DFT results

formula, symmetry, case, theory, remark, result
In3Ga3N5As, Cm, "N-site O (O_N) (site 4 of 5), 1 out of 15", HSE06, doubtful: it includes the strain energy of another functional's geometry, substitution energy -2.21 eV
YSc6InN8, P4/mmm, -, HSE06, -, calculated widest gap near the Fermi level 1.249 eV; calculated gap between filled and empty levels 1.249 eV
Ca2Bi2Se5, P-3m1, -, OFR2, -, calculated widest gap near the Fermi level 1.042 eV; calculated gap between filled and empty levels 1.042 eV
Ba2Au6AgZn, C2/m, -, PBEsol, -, lattice constant a 11.86 Å; lattice constant b 6.893 Å; lattice constant c 7.097 Å; density 11.04 g/cm³; mean distance to the nearest neighbour 2.681 Å; β of the conventional cell 122.4 °